Formula & Space group & System & Functional & Remark & Result \\
\hline
monoclinic HfO2 & P21/c & Sn on Hf's site next to Sn on Hf's site, charge -1, spin 1/2, about C1 symmetry, nucleus: O with 2 Sn at 2.05 to 2.43 Å and 2 Hf at 2.16 to 2.22 Å, 2.43 Å from the atom with the most spin & DD-PBE0 on HSE06 geometries & this charge is never the stable one & isotropic hyperfine parameter a for ¹⁷O -78.9 MHz; anisotropic ¹⁷O hyperfine coupling constant b (A∥ = a + 2b) -5.27 MHz; ¹⁷O quadrupole coupling constant -3.58 MHz; spin density integrated over the atom's Voronoi cell 0.053 electrons \\
dried amorphous SiO₂ surface with strained, exposed Si and a free OH density of 1.4 nm⁻² & - & surface Si atom (bonded to 4 O, and to N of the adsorbate; 1.4 Å below the adsorbate-free surface's top heavy atom) beside intact adsorbed Zr(NMe2)4, coverage 0.69 per nm² & PBEsol ΔSCF on r2SCAN+rVV10 geometries & its lab check passed, but had no case like this; one small patch, and a learned potential made the glass; the surface is metastable, as it has a lower form & Si 2p3/2 BE (vs. E_vac of the adsorbate-free surface, one-point calibration to experiment) 108.70 eV; Si 2p3/2 CLS relative to the substrate component 0.13 eV \\
water attack facilitated by NH₃(aq) on the SiN_x model cluster SiH(OH)₂-NHSiH₃ with rupture of the Si–N bond & - & 3 further explicit waters, etchant at 1 mol/L, associative path & r2SCAN-D4/SMD//B3LYP-D4 & this method missed its lab check; in ωB97M-V/SMD it lies below a neighboring minimum, so is no barrier from that side & G_rel of the 3rd TS (Si-N bond-breaking step, T = 25 °C, zero at isolated reactants) 17.8 kJ mol⁻¹ \\
tetragonal PbTiO₃ & - & Br_O, on the 1b site with 1 Ti neighbours at a mean 1.76 Å & DD-RSH-CAM & - & shortest Br–Ti separation, defect charge +1 2.48 Å; bromine displacement from the lattice site in the +1 charge state 0.03 Å; shortest Br–Ti separation, defect charge 0 2.46 Å; bromine displacement from the lattice site in the 0 charge state 0.04 Å \\
Zr at the Σ9 (111)/(1̄1̄5)[11̄0] ATGB of fcc Cu & - & substituting on the most open Cu site, one solute atom per 1.00 nm² & r²SCAN & this method missed its lab check & segregation energy ΔE_seg from a bulk Cu substitutional site (negative if bound) -0.81 eV \\
clean Mo(110) & - & band of the antisymmetric W-F stretch of F bonded to Mo and W (the lower in wavenumber of 2 such; one mode per cell) at the reacting site before the step WF4* → WF3* + F* (earlier: WF6 dissociates at its bond to F, then the fragment gives F to the face), 1.1 nm² cell & rev-vdW-DF2 & not checked against measurements & infrared intensity per cell for polarization perpendicular to the surface 0.6 km/mol \\
hexagonal zirconium boride ZrB₂ & P6/mmm, No. 191 & Os_B, rich limits set by the pure elements or spontaneous vacancies, ignoring other compounds & optB86b-vdW on r2SCAN geometries & not checked against measurements; may not be converged with the cell's size & defect formation energy of dissolved Os, Zr-rich chemical potentials, bulk Os reference 4.89 eV; defect formation energy of dissolved Os, B-rich chemical potentials, bulk Os reference 6.47 eV \\
gas-phase protolysis InCp + CH₃SH → In(CH₃S) + CpH & - & - & ωB97X-D3(BJ) & - & reaction entropy change ΔS at 298 K and a pressure of 1 bar 22.3 J/(mol K); ZPE contribution to the enthalpy of reaction 5.4 kJ mol⁻¹ \\